Calculated properties

* Ca2TiTaN4 in P2/m: r2SCAN meta-GGA V_zz(Ti) 0.71 ×10²¹ V/m², Ti quadrupolar asymmetry parameter η_Q 0.46, Ti NQCC (absolute value) 4.27 MHz, highest Ti NQR frequency 0.895 MHz, V_zz(Ta) -5.62 ×10²¹ V/m², Ta quadrupolar asymmetry parameter η_Q 0.11
* AlGdCO in R3̄m: r2SCAN meta-GGA V_zz(Al) 0.21 ×10²¹ V/m², Al quadrupolar asymmetry parameter η_Q 0.00, Al NQCC (absolute value) 0.732 MHz, highest Al NQR frequency 0.220 MHz, V_zz(C) -0.48 ×10²¹ V/m², C quadrupolar asymmetry parameter η_Q 0.00